{"formula": "Si4C", "sg": "Cm", "case": "+1% biaxial strain in the (0001) plane", "xc": "Tersoff (force field)", "energy relative to the unstrained cell [meV/atom]": 2.355, "mean in-plane stress, positive in tension [GPa]": 2.360}
{"formula": "MgZnO2", "sg": "P3m1", "case": "-2% biaxial strain in the (10-10) plane", "xc": "PET-OMAD-S+D3(BJ) (machine-learned potential)", "energy relative to the unstrained cell [meV/atom]": 4.488, "mean in-plane stress, positive in tension [GPa]": -3.059}
{"formula": "laitakarite (Bi4Se3)", "case": "+1.6% biaxial (0001) strain at constant perpendicular cell length", "xc": "PBE+D3(BJ)", "energy relative to the unstrained cell [meV/atom]": 4.935, "mean in-plane stress, positive in tension [GPa]": 1.612}
{"formula": "Al4PAs2Sb", "sg": "R3m, #160", "case": "under uniaxial strain of +0.5% in the [0001] direction", "xc": "MACE-MPA-0 (machine-learned potential)", "energy relative to the unstrained cell [meV/atom]": 0.204, "uniaxial stress, positive in tension [GPa]": 0.544}
{"formula": "TaNb5AsP5", "sg": "Cm", "case": "+2.25% biaxial strain in the (010) plane", "xc": "PBEsol", "energy relative to the unstrained cell [meV/atom]": 15.39, "mean in-plane stress, positive in tension [GPa]": 6.846}
{"formula": "RbAgGeF6", "sg": "P3m1", "case": "+1.6% uniaxial strain along [0001]", "xc": "LDA", "remark": "doubtful: it relaxed to a cell whose proportions differ from the given one's by over 8%", "energy relative to the unstrained cell [meV/atom]": 0.295, "uniaxial stress, positive in tension [GPa]": 0.401}
{"formula": "ordered Sn0.0625Ge0.1875Si0.75", "sg": "R3m, #160", "case": "biaxially strained by +1.5% in the (0001) plane", "xc": "r2SCAN", "energy relative to the unstrained cell [meV/atom]": 5.969, "mean in-plane stress, positive in tension [GPa]": 2.964}
{"formula": "chalcopyrite copper indium diselenide", "case": "under uniaxial strain of -3% in the [001] direction", "xc": "PBE", "energy relative to the unstrained cell [meV/atom]": 2.504, "uniaxial stress, positive in tension [GPa]": -1.026}
{"formula": "WHfN2", "sg": "P-6m2, #187", "case": "under +3.38% shear between [0001] and [11-20]", "xc": "PET-OMat-S (machine-learned potential)", "energy relative to the unstrained cell [meV/atom]": 5.680, "shear stress [GPa]": 5.004}
{"formula": "Pt3Cd3Sn2", "sg": "Pm", "case": "-2% biaxial strain in the (001) plane", "xc": "MACE-MPA-0 (machine-learned potential)", "energy relative to the unstrained cell [meV/atom]": 4.381, "mean in-plane stress, positive in tension [GPa]": -1.725}
{"formula": "niobium arsenide", "sg": "I4_1md, #109", "case": "+2% biaxial (001) strain at constant perpendicular cell length", "xc": "WC", "energy relative to the unstrained cell [meV/atom]": 17.72, "mean in-plane stress, positive in tension [GPa]": 8.000}
{"formula": "24R-SiC", "sg": "R3m", "case": "+0.8% biaxial strain in the (10-10) plane", "xc": "MEAM (force field)", "energy relative to the unstrained cell [meV/atom]": 1.926, "mean in-plane stress, positive in tension [GPa]": 3.693}